B3LYP-D4/C-PCM predicts that the first intermediate in the aqueous cleavage of the Si-C bond of SiF3-CH3 (a cluster model of a low-k organosilicate) by F⁻ (1 further explicit water, etchant at 1 mol/L, associative path; at this point: adduct) has a Si–C(leaving group) distance of 1.862 angstrom.
PBE0-D3(BJ) predicts that gaseous SiMe3F has a r(Si-C) between the central atom and the ligand of 1.860 angstrom, a r(Si-F) between the central atom and the ligand of 1.615 angstrom, a q_IAO of the central Si of 1.48 e and a q_Bader(Si), central atom of 2.98 e.
ωB97X-D3(BJ) predicts that the homogeneous gas-phase silylation step Zn(C2H5)2 + Si2H6 → Zn(C2H5)(SiH3) + SiH3CH2CH3 has a length of the newly formed Si–C bond in the second product of 1.87 angstrom, a MBO of the newly formed Si–C bond in product 2 of 1.06 and a partial atomic charge of silicon in the second product (Hirshfeld method) of 0.30 e.
ωB97X-D3(BJ) predicts that gaseous SiMe(OH)2⁻ (singlet, anion of: dihydroxo(methyl)silicon) has a Si-C internuclear distance of 1.924 angstrom, a center–ligand internuclear distance R(Si–O) of 1.745 angstrom, a θ(C–Si–O) of 96 deg and a ∠O–Si–O of 103 deg.
B3LYP-D4/C-PCM predicts that the second transition state in the aqueous cleavage of the Si-C bond of Si(OSiH3)2(OH)-CH3 (a cluster model of a low-k organosilicate) by OH⁻ (3 further explicit waters, etchant at 1 mol/L, associative path; at this point: Si-C breaks and H transfer) has a Si–C(leaving group) distance of 2.642 angstrom and an imaginary frequency magnitude of 604 cm⁻¹.
B3LYP-D4/C-PCM predicts that the second transition state in the aqueous cleavage of the Si-C bond of SiF3-CH3 (a cluster model of a low-k organosilicate) by water (2 further explicit waters, in pure water, associative path; at this point: H transfer) has a Si–C(leaving group) distance of 1.846 angstrom and an imaginary frequency magnitude of 72 cm⁻¹.
ωB97X-D3(BJ) gives gaseous SiPh(OMe)2⁻ (singlet, anion of: dimethoxo(phenyl)silicon) a center–ligand internuclear distance R(Si–C) of 1.955 angstrom, a smallest silicon–oxygen internuclear separation (central atom to ligand) of 1.737 angstrom, a max. central atom-ligand distance d(Si-O) of 1.747 angstrom, a C-Si-O bond angle (min.) of 94 deg, a largest carbon–silicon–oxygen bond angle of 99 deg and a ∠O–Si–O of 101 deg.
PBE0-D3(BJ) gives gaseous SiPhF3 a r(Si-C) between the central atom and the ligand of 1.828 angstrom, a r(Si-F) between the central atom and the ligand of 1.579 angstrom, a q_IAO of the central Si of 1.92 e and a q_Bader(Si), central atom of 3.22 e.
PBE0-D3(BJ) predicts that gaseous SiPh(NMe2)3 has a r(Si-C) between the central atom and the ligand of 1.875 angstrom, a r(Si-N) between the central atom and the ligand of 1.718 angstrom, a q_IAO of the central Si of 1.40 e and a q_Bader(Si), central atom of 3.09 e.
ωB97X-D3(BJ) predicts that gaseous SiEtF3⁻ (doublet, anion of: ethyltrifluorosilane) (remark: the ion is at best metastable) has a center–ligand internuclear distance R(Si–C) of 1.906 angstrom, a smallest silicon–fluorine internuclear separation (central atom to ligand) of 1.654 angstrom, a max. central atom-ligand distance d(Si-F) of 1.712 angstrom, a C-Si-F bond angle (min.) of 96 deg, a largest carbon–silicon–fluorine bond angle of 105 deg and a F-Si-F bond angle (min.) of 94 deg.
B3LYP-D4/C-PCM predicts that the second transition state in the aqueous cleavage of the Si-C bond of Si(OSiH3)(OH)2-CH3 (a cluster model of a low-k organosilicate) by OH⁻ (3 further explicit waters, etchant at 1 mol/L, associative path; at this point: Si-C breaks and H transfer) has a Si–C(leaving group) distance of 2.778 angstrom and an imaginary frequency magnitude of 271 cm⁻¹.
ωB97X-D3(BJ) gives gaseous Si(tBu)F2⁻ (singlet, anion of: (tert-butyl)difluorosilicon) a center–ligand internuclear distance R(Si–C) of 1.972 angstrom, a center–ligand internuclear distance R(Si–F) of 1.689 angstrom, a θ(C–Si–F) of 97 deg and a ∠F–Si–F of 98 deg.